First-principles data

compound	case	theory	remark	result
amorphous GaZnO_x (Ga/Zn = 5/1)	O atom (bonded to 3 Ga; 2.30 Å from the defect) at interstitial H (charge +1; as a hydroxyl; nearest metals Ga at 2.3 Å, Ga at 2.3 Å, Ga at 2.5 Å, Ga at 3.3 Å and Ga at 3.3 Å)	HSE06 on r2SCAN geometries	such values missed their lab check; a learned potential made the glass	quadrupole coupling C_Q of ¹⁷O 5.28 MHz
amorphous InGaO_x (In/Ga = 1/1)	O atom (bonded to 3 In; 3.38 Å from the defect) at an O vacancy (charge 0; the missing O was bonded to 2 In and 1 Ga; nearest metals Ga at 1.6 Å, In at 2.0 Å, In at 2.3 Å, In at 3.6 Å and In at 3.7 Å)	LAK on r2SCAN geometries	such values missed their lab check; a learned potential made the glass	quadrupole coupling C_Q of ¹⁷O 5.38 MHz
amorphous In-Ga-Zn-O (In:Ga:Zn = 1:4:1)	O atom (bonded to 2 In and 2 Ga at 1.92 to 2.28 Å), pristine, quenched model 8	HSE06 on r2SCAN geometries	such values missed their lab check; a learned potential made the glass	quadrupole coupling C_Q of ¹⁷O -1.64 MHz
amorphous GaZnO_x (Ga/Zn = 1/2)	O atom (bonded to 3 Ga; 2.88 Å from the defect) at an O vacancy (charge 0; the missing O was bonded to 1 Ga and 3 Zn; nearest metals Ga at 1.4 Å, Zn at 2.0 Å, Zn at 2.4 Å, Zn at 2.5 Å and Ga at 3.4 Å)	LAK on r2SCAN geometries	such values missed their lab check; a learned potential made the glass; includes a lasting rearrangement of the glass	quadrupole coupling C_Q of ¹⁷O 4.98 MHz
amorphous InGaZnO4	O atom (bonded to 2 In, 1 Ga and 1 Zn; 2.82 Å from the defect) at an O vacancy holding one H (charge -1; as H on metal; the missing O was bonded to 1 In, 1 Ga and 1 Zn; nearest metals Zn at 1.7 Å, In at 1.9 Å, Ga at 2.3 Å, Ga at 2.6 Å and Ga at 3.1 Å)	DFT-r2SCAN	such values missed their lab check; a learned potential made the glass; it may ionize in a larger cell; metals trap two of the electrons, and in HSE06 such forms are almost never as stable as charge +1	quadrupole coupling C_Q of ¹⁷O 3.61 MHz; field-gradient asymmetry η 0.16
amorphous GaZnO_x (Ga/Zn = 1/1)	O atom (bonded to 2 Ga and 2 Zn; 3.35 Å from the defect) at interstitial H (charge +1; as a hydroxyl; nearest metals Ga at 2.4 Å, Zn at 2.4 Å, Ga at 2.7 Å, Ga at 2.7 Å and Zn at 2.9 Å)	DFT-r2SCAN	such values missed their lab check; a learned potential made the glass; includes a lasting rearrangement of the glass	quadrupole coupling C_Q of ¹⁷O 4.09 MHz; field-gradient asymmetry η 0.14
amorphous InZnO_x (In/Zn = 1/5)	O atom (bonded to 2 In and 2 Zn at 1.97 to 2.33 Å), pristine, quenched model 6	HSE06 on r2SCAN geometries	such values missed their lab check; a learned potential made the glass	quadrupole coupling C_Q of ¹⁷O 1.78 MHz
amorphous In-Ga-Zn-O (In:Ga:Zn = 1:3:2)	O atom (bonded to 2 Ga and 1 Zn; 3.43 Å from the defect) at an O vacancy holding one H (charge -1; as H on metal; the missing O was bonded to 2 In, 1 Ga and 1 Zn; nearest metals Ga at 2.1 Å, In at 2.2 Å, Zn at 2.2 Å, In at 2.4 Å and Zn at 3.2 Å)	LAK on r2SCAN geometries	such values missed their lab check; a learned potential made the glass; it may ionize in a larger cell; metals trap two of the electrons, and in HSE06 such forms are almost never as stable as charge +1; the sign means little, as η is near 1	quadrupole coupling C_Q of ¹⁷O -2.78 MHz
amorphous In-Ga-Zn-O (In:Ga:Zn = 3:1:1)	O atom (bonded to 2 In and 2 Zn; 3.08 Å from the defect) at an O vacancy holding one H (charge -1; as H on metal; the missing O was bonded to 2 In and 2 Zn; nearest metals Zn at 1.7 Å, In at 2.2 Å, Zn at 2.3 Å, In at 2.6 Å and Zn at 3.7 Å)	HSE06 on r2SCAN geometries	such values missed their lab check; a learned potential made the glass; it may ionize in a larger cell; metals trap two of the electrons, and in HSE06 such forms are almost never as stable as charge +1	quadrupole coupling C_Q of ¹⁷O 3.64 MHz
amorphous InGaO_x (In/Ga = 1/2)	O atom (bonded to 2 In and 1 Ga; 3.61 Å from the defect) at interstitial H (charge -1; as a hydroxyl; nearest metals In at 2.5 Å, In at 2.5 Å, Ga at 2.5 Å, Ga at 2.6 Å and In at 2.6 Å)	DFT-r2SCAN	such values missed their lab check; a learned potential made the glass; metals trap two of the electrons, and in HSE06 such forms are almost never as stable as charge +1	quadrupole coupling C_Q of ¹⁷O 5.35 MHz; field-gradient asymmetry η 0.05
amorphous InZnO_x (In/Zn = 1/3)	O atom (bonded to 4 Zn; to 5 Zn without the defect; 2.19 Å from the defect) at an O vacancy (charge +2; the missing O was bonded to 4 Zn; nearest metals Zn at 1.9 Å, Zn at 2.1 Å, Zn at 2.4 Å, Zn at 2.9 Å and Zn at 2.9 Å)	DFT-r2SCAN	such values missed their lab check; a learned potential made the glass	quadrupole coupling C_Q of ¹⁷O 2.67 MHz; field-gradient asymmetry η 0.63
amorphous InZnO_x (In/Zn = 1/2)	O atom (bonded to 1 In and 3 Zn; 3.75 Å from the defect) at an O vacancy (charge +2; the missing O was bonded to 1 In and 3 Zn; nearest metals Zn at 1.8 Å, In at 2.5 Å, Zn at 2.5 Å, Zn at 2.6 Å and In at 3.3 Å)	HSE06 on r2SCAN geometries	such values missed their lab check; a learned potential made the glass; includes a lasting rearrangement of the glass	quadrupole coupling C_Q of ¹⁷O -1.93 MHz
amorphous GaZnO_x (Ga/Zn = 1/5)	O atom (bonded to 4 Zn; 3.72 Å from the defect) (the lower in coupling of 2 such) at an O vacancy (charge +2; the missing O was bonded to 2 Ga and 1 Zn; nearest metals Ga at 2.1 Å, Zn at 2.6 Å, Zn at 3.0 Å, Ga at 3.3 Å and Zn at 3.4 Å)	HSE06 on r2SCAN geometries	such values missed their lab check; a learned potential made the glass; the sign means little, as η is near 1	quadrupole coupling C_Q of ¹⁷O 1.93 MHz
amorphous InGaO_x (In/Ga = 1/5)	O atom (bonded to 3 Ga; 3.23 Å from the defect) at an O vacancy holding one H (charge -1; as H on metal; the missing O was bonded to 3 Ga; nearest metals Ga at 1.4 Å, Ga at 1.9 Å, Ga at 2.0 Å, Ga at 3.2 Å and Ga at 3.5 Å)	HSE06 on r2SCAN geometries	such values missed their lab check; a learned potential made the glass; metals trap two of the electrons, and in HSE06 such forms are almost never as stable as charge +1	quadrupole coupling C_Q of ¹⁷O 4.76 MHz
amorphous GaZnO_x (Ga/Zn = 2/1)	O atom (bonded to 2 Ga and 1 Zn; 3.38 Å from the defect) at interstitial H (charge -1; as a hydroxyl; nearest metals Zn at 2.3 Å, Ga at 2.4 Å, Ga at 2.5 Å, Ga at 2.7 Å and Ga at 2.8 Å)	DFT-r2SCAN	such values missed their lab check; a learned potential made the glass; metals trap two of the electrons; includes a lasting rearrangement of the glass	quadrupole coupling C_Q of ¹⁷O 5.11 MHz; field-gradient asymmetry η 0.71
amorphous In-Ga-Zn oxide (In:Ga:Zn = 1:1:2)	O atom (bonded to 1 In, 1 Ga and 1 Zn; 3.48 Å from the defect) at an O vacancy holding one H (charge -1; as H on metal; the missing O was bonded to 2 Ga and 1 Zn; nearest metals Ga at 1.5 Å, Ga at 1.7 Å, Zn at 2.1 Å, Zn at 3.2 Å and Zn at 3.4 Å)	HSE06 on r2SCAN geometries	such values missed their lab check; a learned potential made the glass; metals trap two of the electrons, and in HSE06 such forms are almost never as stable as charge +1	quadrupole coupling C_Q of ¹⁷O 4.78 MHz